Computed values

| Compound | Space group | Functional | Shear modulus G [GPa] | Young's modulus (Y) [GPa] |
|---|---|---|---|---|
| BiNY2 | P4/nmm | r2SCAN | 27 | 74 |
| Au2GaSc | Amm2 | r2SCAN | 24 | 66 |
| Ca5Pb2O8 | Immm | r2SCAN | 58 | 146 |
| CdF6Zn2 | P4_2/mnm | r2SCAN | 29 | 79 |
| Ag2BiO4 | C2/c | r2SCAN | 40 | 109 |
| Hf3Si3Ta2 | P6_3/mcm | r2SCAN | 92 | 235 |
| Al4N13Na2RbTi6 | P-3m1 | r2SCAN | 97 | 245 |
| NbO20V7 | P1 | r2SCAN | 34 | 76 |